Co₃Pd in P6̄m2, hexagonal by MACE-MPA-0 (machine-learned potential) => bulk modulus B 190 GPa
BeIn₂N₄Si in I4̄2m, tetragonal by r2SCAN => bulk modulus B 174 GPa
Al₅Ru₆Si in Cmmm, orthorhombic by PBEsol => bulk modulus B 230 GPa
Cr₂HfIn in P4/mmm, tetragonal by PBEsol (remark: not the ground state) => bulk modulus B 122 GPa